First-principles data

rev-vdW-DF2 run on CH3NCH2 adsorbed on N-terminated ε-TaN(10-11) (remark: this method missed its lab check) finished: adsorption energy E_ads (negative = bound) = -3.26 eV, ΔE_form with CH4, NH3 and H2 gases as the energy reference = -0.15 eV
scalar-relativistic CCSD(T) run on isolated C⁰–Si⁰ atom pair, lowest-energy electronic solution found, vs. two non-interacting atoms (remark: not checked against measurements) finished: interaction energy at a separation of 1.5 Å = -3.185 eV
PBEsol + dilute-defect thermodynamics run on Al1 Sc1 (Pm-3m, #221), native Al interstitial (remark: not checked against measurements; a host atom left its site as it relaxed; may not be converged with the cell's size; may depend on the cell's size) finished: effective energy of formation of the defect at low temperature, stoichiometric crystal = 3.69 eV
HSE06 + Boltzmann transport with a constant mean free path run on Ga1 P1 Pd5 (P4/mmm, #123), structure optimized with r2SCAN (remark: not checked against measurements; the lattice has imaginary phonons at 295 K in one or more functionals) finished: transverse Lorentz-force magnetoresistance Δρ/ρ (mean over three axes, B × MFP = 100 T nm) = 0.77 %, transverse Lorentz-force magnetoresistance Δρ/ρ (mean over three axes, B × MFP = 1000 T nm) = 34 %, longitudinal orbital magnetoresistance Δρ/ρ at Bℓ = 100 T nm, averaged over three axes = 0.21 %, longitudinal orbital magnetoresistance Δρ/ρ at Bℓ = 1000 T nm, averaged over three axes = 7.6 %
CCSD(T)//ωB97X-D3(BJ) run on the gas-phase dissociative ionization e⁻ + RuClBr3 → RuClBr2 + Br⁺ + 2 e⁻ (remark: not checked against measurements; some of this molecule's thresholds have a large triples correction) finished: minimum energy thermochemically required for the reaction at 0 K = 13.66 eV
DFT-PBEsol run on OH-terminated α-cristobalite SiO2(101) with 4.9 single Si-OH groups per nm², band of the antisymmetric C-H stretch of CH3 bonded to N (the 3rd highest in wavenumber of 3 such; 2 modes per cell) at the reacting site after the step O-H* + Mo(NtBu)2(NMe2)2 → O-Mo(NtBu)2(NMe2)* + HNMe2, cell covering 1.6 square nanometres (remark: not checked against measurements; the product may have lower forms; rough, from few k-points) finished: infrared band strength per cell, summed over the two in-plane axes = 12 km/mol
r2SCAN with a full core hole run on amorphous In2O3, O atom (neighbours In at 2.07 Å (which has 4 O), In at 2.11 Å (5 O), In at 2.16 Å (6 O); 2.58 Å from the defect) at an O vacancy (charge 0; the missing O was bonded to 3 In; nearest metals In at 1.7 Å, In at 2.1 Å, In at 2.3 Å, In at 3.3 Å and In at 4.0 Å) (remark: such values missed their lab check; a learned potential made the glass; the structure isn't a minimum in HSE06; it may ionize in a larger cell) finished: ΔE_onset (O K-edge XAS, relative to the same atom without the defect) = -0.15 eV, shift of the intensity-weighted mean energy of the O K-edge absorption vs. the same atom with the defect absent = -0.18 eV
CCSD(T)//PBE0-D3(BJ) run on gas-phase reaction RhBr → Rh + Br (remark: not checked against measurements; spin-orbit coupling is treated only roughly; a ground state's spin is unsure; the program warned about an electronic state) finished: bond dissociation enthalpy at 298 K = 342.4 kJ/mol
r2SCAN+rVV10 run on isolated slab with 8 metal-atom layers built from bulk P21/c HfO2 in the (110) orientation, adsorbate density 1 HCl/38 Å² on each face (remark: the same calculation in HSE06 missed its lab check; sensitive to the arrangement of H; the k-mesh can miss a band edge) finished: ionisation energy from the bulk band edge (mean of both faces) = 8.19 eV
CCSD(T)//ωB97X-D3(BJ) run on gas-phase electron-impact dissociative ionization C2H5Cl + e⁻ → H⁺ + CH3CHCl + 2e⁻, parent molecule: chloroethane finished: minimum energy thermochemically required for the reaction at 0 K = 17.73 eV
HSE06+rVV10 on r2SCAN+rVV10 geometries run on one Co atom on an ideal, vacancy-free GaS ML membrane (freestanding) (remark: not checked against measurements) finished: through-plane migration barrier across the sheet from the deepest site = 1.93 eV
DD-RSH-CAM run on calcium fluoride (Fm-3m, #225), O interstitial (remark: a lower state may be missing; the carriers may be the host's own; a charge may not be stable; the host's gap may be too wide; this method missed its lab check) finished: double donor level (2+/+) above Ev = 3.14 eV, double donor level (2+/+) below Ec = 10.20 eV, donor level (+/0) above Ev = 3.98 eV, donor level (+/0) below Ec = 9.37 eV
ωB97M-V/SMD//B3LYP-D4 run on aqueous cleavage of the Sn-O bond of Sn(CH3)(OH)2-OSn(OH)2CH3 (a cluster model of a tin-oxo resist) by oxalic acid, 3 additional explicit water molecules, 1 M etchant, pathway in which the metal first binds the incoming group (remark: this method missed its lab check; no saddle was found, so a constrained structure stands in for it; includes the metal's uptake of water; the metal may hold too few waters; forms with a further bridge, which can be much lower, were left out) finished: ΔG‡(TS1) vs. separated reactants (Sn–O formation, 25 °C) = 0.8 kJ/mol
HSE06 on r2SCAN geometries run on amorphous In-Ga-Zn-O (In:Ga:Zn = 5:1:3), O atom (bonded to 1 In and 2 Ga at 1.84 to 2.16 Å), pristine, quenched model 1 (remark: such values missed their lab check; a learned potential made the glass) finished: NQCC C_Q for ¹⁷O = 5.59 MHz
LAK run on stack of orthorhombic Hf0.5Zr0.5O2 between TiN(111) electrodes, interface index 2 (remark: one small model of the interface; the same calculation in HSE06 failed its lab check) finished: electron barrier height ΦB,n at the electrode/oxide interface = 0.54 eV
DFT-PBEsol run on (Mg, Ta) co-doped rutile TiO2 with 2 Mg and 4 Ta on Ti sites in 12 formula units, lowest arrangement found, stress-free, space group Cmmm, the ideal rutile cell's axes a ≤ b, single domain at 0 K and fixed strain (remark: the same calculation in r2SCAN+rVV10 missed its lab check; undoped rutile TiO2 comes out much too soft) finished: lowest principal static dielectric constant = 123, median eigenvalue of the static permittivity tensor εs = 150, largest eigenvalue of the static dielectric tensor = 299
DFT (r2SCAN) run on Ni1 P1 Zr4 (P4/mcc, #124), structure optimized with r2SCAN finished: Sharvin conductance per unit area through the (001) plane = 0.441 ×10¹⁵ S/m², Sharvin conductance per unit area through the (100) plane = 0.372 ×10¹⁵ S/m², Sharvin conductance per unit area through the (110) plane = 0.377 ×10¹⁵ S/m², Sharvin conductance per unit area through the (101) plane = 0.437 ×10¹⁵ S/m², Sharvin conductance per unit area through the (111) plane = 0.427 ×10¹⁵ S/m²
r2SCAN ΔSCF on r2SCAN+rVV10 geometries run on bare Pnma-NiSi(010) (shortest cell edge along b), surface Si atom (bonded to 4 Ni and Si, and to Si of the adsorbate; 0.1 Å above the adsorbate-free surface's top heavy atom) beside reacted SiH4 (split into SiH3 (on Ni and Si) and H (on Si)), 0.89 nm⁻² coverage (remark: its lab check passed, but had no case like this; the thin slab distorts; the surface is metastable, as it has a lower form; other products may be lower) finished: Si 2p3/2 core-electron binding energy (CEBE) from EF on a scale anchored to one measured line = 99.23 eV, Si 2p3/2 core-level shift with respect to the substrate line = -0.33 eV, Si 2p3/2 initial-state shift vs. the substrate line = -0.27 eV, final-state contribution to the Si 2p3/2 core-level shift relative to the substrate peak = -0.06 eV
LAK with a full core hole on r2SCAN geometries run on a-InGaZnO4 (cooling rate 3 K/ps), O atom (neighbours Ga at 2.00 Å (which has 5 O), Zn at 2.00 Å (4 O), Zn at 2.06 Å (4 O), In at 2.36 Å (6 O)), pristine, quenched model 3, 1 eV broadening, energies calibrated against the measured ZnO peak (remark: not checked against measurements; a learned potential made the glass) finished: peak absorption cross section at the oxygen K edge (1st peak out of 3) = 1.31 Mb, O K-edge absorption cross section at the 2nd of 3 peaks = 0.65 Mb, photoabsorption cross-section σ at the 3rd of 3 O K-edge peaks = 0.62 Mb
r2SCAN-D4//ωB97X-D3(BJ) run on gas-phase dissociation SiH(OEt)2 → Si(OEt)2 + H (remark: not checked against measurements) finished: dissociation energy at 0 K = 1.93 eV
transition-state theory on HSE06-D3(BJ)//r2SCAN+rVV10 run on a-Al2O3 with a surface OH coverage of 7.2 per nm², reaction Hf(NEtMe)4 → Hf(NEtMe)3* + NEtMe* (Hf(NEtMe)4 = tetrakis(ethylmethylamido)hafnium), cell footprint 2.22 nm², gas pressure set to 10 Pa (remark: r2SCAN+rVV10 missed its lab check on sticking probabilities; includes a surface proton's move; one patch of a glass that a learned potential made; the slab has a lower form; with estimated vibrations) finished: common logarithm of the forward reaction rate coefficient (per second, from the adsorbed state) at 250 °C = 3.7
harmonic transition-state theory on RPBE//rev-vdW-DF2 run on reaction AlH3(N(CH3)3)* → AlH2(N(CH3)3)* + H* on Al/Sc-terminated Al3Sc(111) precovered with 10.3 Sc per nm², 1.16 nm² of surface per periodic cell (remark: it may split as it lands; the saddle has no imaginary mode on a rigid slab; may be too fast, as any rise to the separated fragments isn't counted) finished: log10 of the forward rate constant in s⁻¹ at 200 °C = 12.1, log10 of the forward rate constant in s⁻¹ at 300 °C = 12.3, log10 of the forward rate constant in s⁻¹ at 400 °C = 12.4
HSE06 on r2SCAN geometries run on amorphous In-Ga-Zn-O (In:Ga:Zn = 1:1:4), Zn atom (bonded to 5 O; 2.42 Å from the defect) at interstitial H (charge -1; as a hydroxyl; nearest metals Zn at 2.2 Å, Zn at 2.4 Å, Zn at 2.4 Å, Ga at 2.6 Å and In at 2.9 Å) (remark: such values missed their lab check; a learned potential made the glass; it may ionize in a larger cell; metals trap two of the electrons, and in HSE06 such forms are almost never as stable as charge +1; the sign means little, as η is near 1) finished: ⁶⁷Zn quadrupole coupling constant (C_Q) = 15.2 MHz
r2SCAN+rVV10 run on Si28B24N54C8H10 model of amorphous SiBCN with 8 at.% hydrogen, one NH3 molecule, at the bottleneck in one periodic cell, closest contact 1.93 Å between H of the gas and N of the glass, opening centred 1.47 Å from the nearest atom of the undisturbed structure (remark: the glass is a bond-switching model; for the intact gas, which may also react with the glass; the gas only turns or shifts at the saddle; counted from a lower form of the glass; a lower path may be missing) finished: hop distance over the barrier = 0.7 Å, maximum net host-atom displacement Δr_max for the jump = 1.0 Å, diffusion barrier of that individual hop from its less stable site, with coarser settings = 0.57 eV, single-jump Ea from the more stable side (coarser settings) = 1.23 eV
r2SCAN+rVV10//rev-vdW-DF2 run on reaction Ru(cymene)(chd)* → Ru(cymene)* + chd* on Ru(0001) precovered with 5.0 H per nm², 1.59 nm² cell, chd: 1,3-cyclohexadiene, cymene: p-cymene (remark: the same calculation in rev-vdW-DF2 missed its lab check on clean surfaces' barriers; the search may have missed a lower arrangement of the layer; the path may rise further; only an estimate, as no saddle converged) finished: Ea from the adsorbed reactant = 1.21 eV
PBEsol on r2SCAN+rVV10 geometries run on free-standing (111) slab of polar orthorhombic (Pca21) ZrO2 with 5 cation layers, c as the polar axis, uptake of 1 H2O per surface in a 46 Å² cell (remark: not checked against measurements) finished: relative energy of the parent bulk polymorph, referenced to bulk monoclinic P21/c = 52.3 meV per cation
HSE06 on r2SCAN geometries run on amorphous In-Ga-Zn-O (In:Ga:Zn = 2:1:3), Ga atom (neighbours O at 1.82, 1.83 and 1.91 Å; nearest metal Ga at 2.81 Å; 2.03 Å from the defect) with the most spin in its sphere at an O vacancy (charge +1; the missing O was bonded to 1 In, 1 Ga and 1 Zn; nearest metals Ga at 2.0 Å, Zn at 2.2 Å, In at 2.3 Å, In at 2.9 Å and Zn at 3.2 Å) (remark: a learned potential made the glass; this form is never the stable one in HSE06) finished: s-channel spin population in the atom's projector augmented-wave sphere = 0.082 electrons, atomic p spin population (PAW sphere) = 0.099 electrons, net spin of d character in the atom's projector augmented-wave sphere = 0.006 electrons
optB86b-vdW on r2SCAN geometries run on ruthenium aluminide (Pm-3m, #221), Au substitutional on Al, Δμi ≤ 0 and vacancy E_f ≥ 0 as the only bounds on the rich limits, no limits from other compounds (remark: not checked against measurements) finished: heat of solution of bulk gold at the Ru-rich limit = 1.39 eV, heat of solution of bulk gold at the Al-rich limit = 2.65 eV
optB88-vdW//rev-vdW-DF2 run on elementary step *Cp → *cyclo[CCHCHCHCH] + *H on the N/Ti termination of TiN(100) (remark: not checked against measurements) finished: reaction energy E_rxn, non-interacting separate adsorbates = 1.56 eV
rev-vdW-DF2 run on the reaction SiF2N(CH3)2* → SiFN(CH3)2* + F* on Co/Si-terminated CoSi(100) (remark: not checked against measurements) finished: reaction energy E_rxn, non-interacting separate adsorbates = 0.82 eV
transition-state theory on optB88-vdW//r2SCAN+rVV10 run on clean Mo(110), Mo(C6H6)2 adsorbed on a full inhibitor layer of acetic acid (bound by AcOH → C2H3O* + O* + ½ H2; 3.9 per nm²), less one molecule per cell,, cell footprint 1.54 nm² (remark: not checked against measurements; a structure isn't fully relaxed; with estimated vibrations) finished: Ea(molecular desorption, 250 °C) in the Arrhenius rate law = 1.12 eV, log10 of the first-order rate constant for molecular desorption in s⁻¹ at 150 °C = 3.0, log10 of the first-order rate constant for molecular desorption in s⁻¹ at 250 °C = 5.6, log10 of the first-order rate constant for molecular desorption in s⁻¹ at 350 °C = 7.3
r2SCAN + dilute-defect thermodynamics run on ditantalum silicide (I4/mcm, #140), 0.2 at.% Si-rich (remark: this method missed its lab check on diffusion in compounds) finished: c-axis effective activation energy for diffusion mediated by Si vacancies at 300 °C, E_f + Em = 5.95 eV, c-axis effective activation energy for diffusion mediated by Ta vacancies at 300 °C, E_f + Em = 4.90 eV, apparent c-axis diffusion activation energy at 300 °C, Ta antisite–vacancy complex mechanism, formation plus migration = 12.36 eV, effective Ea of diffusion by the divacancy mechanism at 300 °C, c direction, sum of formation and migration energies = 6.88 eV, c-axis effective activation energy for diffusion mediated by Si interstitials at 300 °C, E_f + Em = 4.57 eV, c-axis effective activation energy for diffusion mediated by Ta interstitials at 300 °C, E_f + Em = 9.85 eV